Computed values

[DFT (r2SCAN)] NaLiSe2 (sodium lithium selenide) in P-6m2, no. 187: mean atomic volume = 23 Å³/atom
[DFT-PBEsol] ZrRuRhZn intermetallic in Pmmm, no. 47: enthalpy of formation = -0.5 eV/atom